Computed values

Calculations on Ca5Si3/Si(001) with r2SCAN with HSE06 band edges yield an n-type SBH of 0.614 eV and a p-type SBH of 0.505 eV.
Calculations on Im-3m Mo(110) on P63mc BeO(11-20) with r2SCAN+rVV10 with HSE06 band edges (remark: this method failed a lab check: a barrier's change between two metals on one substrate) yield an n-type SBH of 4.89 eV and a p-type SBH of 4.71 eV.
Calculations on Fd-3m TiW(100) [bcc (100)] on P3221 SiO2(01-11) with r2SCAN+rVV10 with HSE06 band edges (remark: this method failed a lab check: a barrier's change between two metals on one substrate) yield an n-type SBH of 2.68 eV and a p-type SBH of 5.18 eV.
Calculations on a film of face-centered cubic Au(100) on orthorhombic TaVO5(100) with r2SCAN+rVV10 with HSE06 band edges (remark: this method failed a lab check: a barrier's change between two metals on one substrate) yield an n-type SBH of 0.0217 eV and a p-type SBH of 3.48 eV.
With r2SCAN with HSE06 band edges, we obtain for Zr on In2AsP(110) (remark: this method failed a lab check: a barrier's change between two contacts on one III–V crystal; this method failed a lab check: a barrier's change between two nitrides or other such compounds on Si or Ge) an n-type SBH of -0.00641 eV and a p-type SBH of 0.757 eV.
Calculations on Yb/BeTe(001) with r2SCAN with HSE06 band edges (remark: this method failed a lab check: a barrier's change between two contacts on one III–V crystal; this method failed a lab check: a barrier's change between two nitrides or other such compounds on Si or Ge) yield an n-type SBH of 0.669 eV and a p-type SBH of 1.74 eV.
Calculations on the VN(100)/1L PdSe2 contact with r2SCAN+rVV10 with HSE06 band edges (remark: this method failed a lab check: a barrier's change between two contacts, against spectra) yield an n-type SBH of 0.511 eV and a p-type SBH of 1.73 eV.
Calculations on a film of TiSi2(010) [Cmcm] on orthorhombic GeS(001) with r2SCAN+rVV10 with HSE06 band edges (remark: this method failed a lab check: a barrier's change between two metals on one substrate) yield an n-type SBH of 0.787 eV and a p-type SBH of 0.901 eV.